Simulation summary

Calculations on orthorhombic hafnium iridium germanide (HfIrGe) (space group #62) (after r2SCAN structural relaxation, unit cell with b < a < c) with LAK + Boltzmann transport with a constant mean free path (remark: the same calculation in r2SCAN missed its lab check; the mean Hall coefficient's sign depends on the scattering that is assumed) yield an ordinary weak-field Hall coefficient at 295 K (negative if electron-like) (field along a) of -1.72 ×10⁻¹⁰ m³/C, an ordinary weak-field Hall coefficient at 295 K (negative if electron-like) (field along b) of 1.18 ×10⁻¹⁰ m³/C, an ordinary weak-field Hall coefficient at 295 K (negative if electron-like) (field along c) of 0.791 ×10⁻¹⁰ m³/C and an ordinary weak-field Hall coefficient at 295 K (negative if electron-like) (averaged over directions) of 0.083 ×10⁻¹⁰ m³/C.
With HSE06 + Boltzmann transport with a constant relaxation time, we obtain for LaRu4Sb12 (space group Im-3) (r2SCAN structure) (remark: the same calculation in r2SCAN missed its lab check on Hall coefficients for a constant mean free path) an ordinary weak-field Hall coefficient at 295 K (negative if electron-like) of 22.9 ×10⁻¹⁰ m³/C.
Calculations on full-Heusler SnTiNi₂ (r2SCAN-relaxed structure) with HSE06 + Boltzmann transport with a constant mean free path (remark: the same calculation in r2SCAN missed its lab check; the lattice has imaginary phonons at 295 K in one or more functionals) yield an ordinary weak-field Hall coefficient at 295 K (negative if electron-like) of 3.48 ×10⁻¹⁰ m³/C.
Calculations on cubic LuRh intermetallic (space group #221) (r2SCAN-relaxed structure) with HSE06 + Boltzmann transport with a constant mean free path (remark: the same calculation in r2SCAN missed its lab check; the mean Hall coefficient's sign depends on the scattering that is assumed) yield an ordinary weak-field Hall coefficient at 295 K (negative if electron-like) of 0.521 ×10⁻¹⁰ m³/C.
With r2SCAN + Boltzmann transport with a constant relaxation time, we obtain for hexagonal strontium rhodium arsenide (SrRh₆As₄) (space group #187) (r2SCAN-relaxed structure) (remark: this method missed its lab check on Hall coefficients for a constant mean free path; a component's sign depends on the scattering that is assumed) an ordinary weak-field Hall coefficient at 295 K (negative if electron-like) (field along a) of -1.69 ×10⁻¹⁰ m³/C, an ordinary weak-field Hall coefficient at 295 K (negative if electron-like) (field along c) of 0.710 ×10⁻¹⁰ m³/C and an ordinary weak-field Hall coefficient at 295 K (negative if electron-like) (averaged over directions) of -0.893 ×10⁻¹⁰ m³/C.
With PBEsol + Boltzmann transport with a constant mean free path, we obtain for trigonal magnesium aluminum silicide (MgAl₂Si₂) (space group #164) (r2SCAN-relaxed structure) (remark: the same calculation in r2SCAN missed its lab check) an ordinary weak-field Hall coefficient at 295 K (negative if electron-like) (field along a) of -8.16 ×10⁻¹⁰ m³/C, an ordinary weak-field Hall coefficient at 295 K (negative if electron-like) (field along c) of -9.88 ×10⁻¹⁰ m³/C and an ordinary weak-field Hall coefficient at 295 K (negative if electron-like) (averaged over directions) of -8.74 ×10⁻¹⁰ m³/C.
Calculations on fluorite-type NiSi₂ with RPBE + Boltzmann transport with electron-phonon scattering (remark: the same calculation in r2SCAN missed its lab check on Hall coefficients for a constant mean free path) yield an ordinary weak-field Hall coefficient at 295 K (negative if electron-like) of 2.05 ×10⁻¹⁰ m³/C and a phonon-limited Hall mobility at 295 K of 18 cm²/(V s).
With HSE06 + Boltzmann transport with a constant relaxation time, we obtain for orthorhombic YPtAl intermetallic (space group #62) (after r2SCAN structural relaxation, unit cell with b < a < c) (remark: the same calculation in r2SCAN missed its lab check on Hall coefficients for a constant mean free path; the mean Hall coefficient's sign depends on the scattering that is assumed) an ordinary weak-field Hall coefficient at 295 K (negative if electron-like) (field along a) of 3.97 ×10⁻¹⁰ m³/C, an ordinary weak-field Hall coefficient at 295 K (negative if electron-like) (field along b) of -0.780 ×10⁻¹⁰ m³/C, an ordinary weak-field Hall coefficient at 295 K (negative if electron-like) (field along c) of 4.26 ×10⁻¹⁰ m³/C and an ordinary weak-field Hall coefficient at 295 K (negative if electron-like) (averaged over directions) of 2.48 ×10⁻¹⁰ m³/C.
With LAK + Boltzmann transport with a constant relaxation time, we obtain for hexagonal Cu₃Sn intermetallic (space group #194) (r2SCAN-relaxed structure) (remark: the same calculation in r2SCAN missed its lab check on Hall coefficients for a constant mean free path) an ordinary weak-field Hall coefficient at 295 K (negative if electron-like) (field along a) of 1.21 ×10⁻¹⁰ m³/C, an ordinary weak-field Hall coefficient at 295 K (negative if electron-like) (field along c) of 0.701 ×10⁻¹⁰ m³/C and an ordinary weak-field Hall coefficient at 295 K (negative if electron-like) (averaged over directions) of 1.04 ×10⁻¹⁰ m³/C.
With LAK + Boltzmann transport with a constant mean free path, we obtain for Ti₂GeC MAX phase (space group #194) (r2SCAN-relaxed structure) (remark: the same calculation in r2SCAN missed its lab check; a component's sign depends on the scattering that is assumed) an ordinary weak-field Hall coefficient at 295 K (negative if electron-like) (field along a) of -1.54 ×10⁻¹⁰ m³/C, an ordinary weak-field Hall coefficient at 295 K (negative if electron-like) (field along c) of -1.97 ×10⁻¹⁰ m³/C and an ordinary weak-field Hall coefficient at 295 K (negative if electron-like) (averaged over directions) of -1.68 ×10⁻¹⁰ m³/C.
With r2SCAN + SOC + Boltzmann transport with a constant relaxation time, we obtain for LuNiGa (space group Pnma) (r2SCAN structure, axes b < a < c) (remark: the same calculation in r2SCAN missed its lab check on Hall coefficients for a constant mean free path; so anisotropic that a polycrystal's value can lie far from the mean) an ordinary weak-field Hall coefficient at 295 K (negative if electron-like) (field along a) of 0.010 ×10⁻¹⁰ m³/C, an ordinary weak-field Hall coefficient at 295 K (negative if electron-like) (field along b) of -4.33 ×10⁻¹⁰ m³/C, an ordinary weak-field Hall coefficient at 295 K (negative if electron-like) (field along c) of -0.192 ×10⁻¹⁰ m³/C and an ordinary weak-field Hall coefficient at 295 K (negative if electron-like) (averaged over directions) of -1.51 ×10⁻¹⁰ m³/C.
With r2SCAN + Boltzmann transport with a constant relaxation time, we obtain for orthorhombic LaNi₂Al₃ intermetallic (space group #63) (r2SCAN-relaxed structure, c < b < a) (remark: this method missed its lab check on Hall coefficients for a constant mean free path; the mean Hall coefficient's sign depends on the scattering that is assumed) an ordinary weak-field Hall coefficient at 295 K (negative if electron-like) (field along a) of 4.72 ×10⁻¹⁰ m³/C, an ordinary weak-field Hall coefficient at 295 K (negative if electron-like) (field along b) of 3.60 ×10⁻¹⁰ m³/C, an ordinary weak-field Hall coefficient at 295 K (negative if electron-like) (field along c) of -5.21 ×10⁻¹⁰ m³/C and an ordinary weak-field Hall coefficient at 295 K (negative if electron-like) (averaged over directions) of 1.04 ×10⁻¹⁰ m³/C.
Calculations on orthorhombic LiLaSn₂ intermetallic (space group #63) (r2SCAN-optimized geometry with lattice parameters c < a < b) with LAK + Boltzmann transport with a constant relaxation time (remark: the same calculation in r2SCAN missed its lab check on Hall coefficients for a constant mean free path; so anisotropic that a polycrystal's value can lie far from the mean) yield an ordinary weak-field Hall coefficient at 295 K (negative if electron-like) (field along a) of -20.9 ×10⁻¹⁰ m³/C, an ordinary weak-field Hall coefficient at 295 K (negative if electron-like) (field along b) of 3.23 ×10⁻¹⁰ m³/C, an ordinary weak-field Hall coefficient at 295 K (negative if electron-like) (field along c) of -17.1 ×10⁻¹⁰ m³/C and an ordinary weak-field Hall coefficient at 295 K (negative if electron-like) (averaged over directions) of -11.6 ×10⁻¹⁰ m³/C.
Calculations on TaTe4 (space group P4/mcc) (r2SCAN structure) with PBEsol + Boltzmann transport with a constant mean free path (remark: the same calculation in r2SCAN missed its lab check; without dispersion, so weakly bound layers or chains may lie too far apart; so anisotropic that a polycrystal's value can lie far from the mean) yield an ordinary weak-field Hall coefficient at 295 K (negative if electron-like) (field along a) of -6.97 ×10⁻¹⁰ m³/C, an ordinary weak-field Hall coefficient at 295 K (negative if electron-like) (field along c) of -28.2 ×10⁻¹⁰ m³/C and an ordinary weak-field Hall coefficient at 295 K (negative if electron-like) (averaged over directions) of -14.1 ×10⁻¹⁰ m³/C.
Calculations on face-centered cubic Au (r2SCAN-relaxed structure) with LAK + Boltzmann transport with a constant relaxation time (remark: the same calculation in r2SCAN missed its lab check on Hall coefficients for a constant mean free path) yield an ordinary weak-field Hall coefficient at 295 K (negative if electron-like) of -0.885 ×10⁻¹⁰ m³/C.
With r2SCAN + Boltzmann transport with electron-phonon scattering, we obtain for cubic ScNi₄Sn intermetallic (space group #216) (remark: this method missed its lab check on Hall coefficients for a constant mean free path) an ordinary weak-field Hall coefficient at 295 K (negative if electron-like) of 2.69 ×10⁻¹⁰ m³/C and a phonon-limited Hall mobility at 295 K of 5.3 cm²/(V s).
With r2SCAN + Boltzmann transport with a constant mean free path, we obtain for B20 AlPd (r2SCAN-relaxed structure) (remark: this method missed its lab check) an ordinary weak-field Hall coefficient at 295 K (negative if electron-like) of 7.16 ×10⁻¹⁰ m³/C.
With r2SCAN + Boltzmann transport with a constant mean free path, we obtain for D019 SnNi₃ (r2SCAN-relaxed structure) (remark: this method missed its lab check; the mean Hall coefficient's sign depends on the scattering that is assumed; so anisotropic that a polycrystal's value can lie far from the mean) an ordinary weak-field Hall coefficient at 295 K (negative if electron-like) (field along a) of -2.80 ×10⁻¹⁰ m³/C, an ordinary weak-field Hall coefficient at 295 K (negative if electron-like) (field along c) of 0.614 ×10⁻¹⁰ m³/C and an ordinary weak-field Hall coefficient at 295 K (negative if electron-like) (averaged over directions) of -1.66 ×10⁻¹⁰ m³/C.
With r2SCAN + Boltzmann transport with a constant relaxation time, we obtain for cubic Li₂RhGa intermetallic (space group #216) (r2SCAN-relaxed structure) (remark: this method missed its lab check on Hall coefficients for a constant mean free path; the mean Hall coefficient's sign depends on the scattering that is assumed) an ordinary weak-field Hall coefficient at 295 K (negative if electron-like) of 0.206 ×10⁻¹⁰ m³/C.
Calculations on hexagonal Zr₅Pt₃ intermetallic (space group #193) (r2SCAN-relaxed structure) with PBEsol + Boltzmann transport with a constant relaxation time (remark: the same calculation in r2SCAN missed its lab check on Hall coefficients for a constant mean free path; may not be converged; so anisotropic that a polycrystal's value can lie far from the mean) yield an ordinary weak-field Hall coefficient at 295 K (negative if electron-like) (field along a) of -0.197 ×10⁻¹⁰ m³/C, an ordinary weak-field Hall coefficient at 295 K (negative if electron-like) (field along c) of 7.37 ×10⁻¹⁰ m³/C and an ordinary weak-field Hall coefficient at 295 K (negative if electron-like) (averaged over directions) of 2.33 ×10⁻¹⁰ m³/C.
Calculations on cubic Sr₂Rh intermetallic (space group #225) (r2SCAN-relaxed structure) with LAK + Boltzmann transport with a constant relaxation time (remark: the same calculation in r2SCAN missed its lab check on Hall coefficients for a constant mean free path; the lattice has imaginary phonons at 295 K in one or more functionals) yield an ordinary weak-field Hall coefficient at 295 K (negative if electron-like) of -3.02 ×10⁻¹⁰ m³/C.
Calculations on L12 GaPt₃ (space group #221) (r2SCAN-relaxed structure) with HSE06 + Boltzmann transport with a constant mean free path (remark: the same calculation in r2SCAN missed its lab check; the lattice has imaginary phonons at 295 K in one or more functionals) yield an ordinary weak-field Hall coefficient at 295 K (negative if electron-like) of 2.01 ×10⁻¹⁰ m³/C.
With LAK + Boltzmann transport with a constant mean free path, we obtain for monoclinic tungsten nickel phosphide (W₂NiP₃) (space group #12) (crystal structure from r²SCAN, cell edges b, c, a in order of increasing length) (remark: the same calculation in r2SCAN missed its lab check) an ordinary weak-field Hall coefficient at 295 K (negative if electron-like) (averaged over directions) of 1.82 ×10⁻¹⁰ m³/C.
Calculations on TaNiGe (space group Pnma) (r2SCAN structure, axes b < a < c) with PBEsol + Boltzmann transport with a constant relaxation time (remark: the same calculation in r2SCAN missed its lab check on Hall coefficients for a constant mean free path; a component's sign depends on the scattering that is assumed) yield an ordinary weak-field Hall coefficient at 295 K (negative if electron-like) (field along a) of 3.29 ×10⁻¹⁰ m³/C, an ordinary weak-field Hall coefficient at 295 K (negative if electron-like) (field along b) of 2.30 ×10⁻¹⁰ m³/C, an ordinary weak-field Hall coefficient at 295 K (negative if electron-like) (field along c) of -0.821 ×10⁻¹⁰ m³/C and an ordinary weak-field Hall coefficient at 295 K (negative if electron-like) (averaged over directions) of 1.59 ×10⁻¹⁰ m³/C.
With HSE06 + Boltzmann transport with a constant mean free path, we obtain for L12 Ru₃Nb (r2SCAN-relaxed structure) (remark: the same calculation in r2SCAN missed its lab check) an ordinary weak-field Hall coefficient at 295 K (negative if electron-like) of 0.739 ×10⁻¹⁰ m³/C.
Calculations on monoclinic PdBi intermetallic (space group #14) (after r2SCAN structural relaxation, unit cell with a < c < b) with HSE06 + Boltzmann transport with a constant mean free path (remark: the same calculation in r2SCAN missed its lab check) yield an ordinary weak-field Hall coefficient at 295 K (negative if electron-like) (averaged over directions) of 0.263 ×10⁻¹⁰ m³/C.
Calculations on monoclinic barium antimonide (BaSb₃) (space group #12) (r2SCAN-relaxed structure, c < b < a) with r2SCAN + SOC + Boltzmann transport with a constant mean free path (remark: the same calculation in r2SCAN missed its lab check; without dispersion, so weakly bound layers or chains may lie too far apart; the mean Hall coefficient's sign depends on the scattering that is assumed; so anisotropic that a polycrystal's value can lie far from the mean) yield an ordinary weak-field Hall coefficient at 295 K (negative if electron-like) (averaged over directions) of -17.3 ×10⁻¹⁰ m³/C.
Calculations on tetragonal zirconium nickel phosphide (ZrNiP₂) (space group #129) (r2SCAN-relaxed structure) with r2SCAN + SOC + Boltzmann transport with a constant mean free path (remark: the same calculation in r2SCAN missed its lab check; a component's sign depends on the scattering that is assumed; so anisotropic that a polycrystal's value can lie far from the mean) yield an ordinary weak-field Hall coefficient at 295 K (negative if electron-like) (field along a) of -1.83 ×10⁻¹⁰ m³/C, an ordinary weak-field Hall coefficient at 295 K (negative if electron-like) (field along c) of -4.15 ×10⁻¹⁰ m³/C and an ordinary weak-field Hall coefficient at 295 K (negative if electron-like) (averaged over directions) of -2.60 ×10⁻¹⁰ m³/C.
With PBEsol + Boltzmann transport with electron-phonon scattering, we obtain for cubic ZrCu₂Cd intermetallic (space group #225) (remark: the same calculation in r2SCAN missed its lab check on Hall coefficients for a constant mean free path) an ordinary weak-field Hall coefficient at 295 K (negative if electron-like) of 1.77 ×10⁻¹⁰ m³/C and a phonon-limited Hall mobility at 295 K of 11 cm²/(V s).
With LAK + Boltzmann transport with a constant relaxation time, we obtain for orthorhombic yttrium rhodium silicide (YRhSi) (space group #62) (after r2SCAN structural relaxation, unit cell with b < a < c) (remark: the same calculation in r2SCAN missed its lab check on Hall coefficients for a constant mean free path) an ordinary weak-field Hall coefficient at 295 K (negative if electron-like) (field along a) of 1.67 ×10⁻¹⁰ m³/C, an ordinary weak-field Hall coefficient at 295 K (negative if electron-like) (field along b) of 2.14 ×10⁻¹⁰ m³/C, an ordinary weak-field Hall coefficient at 295 K (negative if electron-like) (field along c) of -3.37 ×10⁻¹⁰ m³/C and an ordinary weak-field Hall coefficient at 295 K (negative if electron-like) (averaged over directions) of 0.148 ×10⁻¹⁰ m³/C.
With r2SCAN + SOC + Boltzmann transport with a constant relaxation time, we obtain for orthorhombic SrPtIn intermetallic (space group #62) (after r2SCAN structural relaxation, unit cell with b < a < c) (remark: the same calculation in r2SCAN missed its lab check on Hall coefficients for a constant mean free path; so anisotropic that a polycrystal's value can lie far from the mean) an ordinary weak-field Hall coefficient at 295 K (negative if electron-like) (field along a) of 5.88 ×10⁻¹⁰ m³/C, an ordinary weak-field Hall coefficient at 295 K (negative if electron-like) (field along b) of -2.52 ×10⁻¹⁰ m³/C, an ordinary weak-field Hall coefficient at 295 K (negative if electron-like) (field along c) of 3.27 ×10⁻¹⁰ m³/C and an ordinary weak-field Hall coefficient at 295 K (negative if electron-like) (averaged over directions) of 2.21 ×10⁻¹⁰ m³/C.
Calculations on cubic Au₂Pb intermetallic (space group #227) (r2SCAN-relaxed structure) with HSE06 + Boltzmann transport with a constant mean free path (remark: the same calculation in r2SCAN missed its lab check) yield an ordinary weak-field Hall coefficient at 295 K (negative if electron-like) of -13.5 ×10⁻¹⁰ m³/C.